DFT results

compound & symmetry & functional & remark & formation energy [eV/atom] \\
\hline
trigonal La$_{2}$Cu & P-3m1, #164 & PBEsol & - & 0.09 \\
tetragonal ZrGa & P4/mmm, #123 & PBEsol & - & -0.58 \\
rhombohedral NaScBi$_{2}$O$_{6}$ & R3, #146 & RPA@r2SCAN & - & -1.90 \\
cubic Sr$_{2}$LaFeO$_{6}$ & Fm-3m, #225 & PBEsol & not the ground state & -2.43 \\
monoclinic GaAl$_{3}$N$_{3}$As & Cm, #8 & LDA & doubtful: it includes the strain energy of another functional's geometry & -0.85 \\
orthorhombic Y$_{2}$CuAg & Amm2, #38 & BLYP & doubtful: it includes the strain energy of another functional's geometry & -0.34 \\
cubic HfAuAl & F-43m, #216 & PBEsol & - & -0.53 \\
hexagonal SrCo$_{3}$AlGa & P6$_{3}$/mmc, #194 & vdW-DF & doubtful: it includes the strain energy of another functional's geometry & -0.16 \\
trigonal CdZn$_{5}$S$_{4}$Se$_{2}$ & P3m1, #156 & PBEsol+D3(BJ) & - & -0.74 \\
rhombohedral GaAl$_{4}$PSb$_{4}$ & R3m, #160 & PBEsol & - & -0.16 \\
orthorhombic Zr$_{3}$SiSe & Cmcm, #63 & HSE06 & - & -0.98 \\
tetragonal MgPd$_{2}$Ga & P4/mmm, #123 & TM & doubtful: it relaxed to a cell whose proportions differ from the given one's by over 8% & -0.69 \\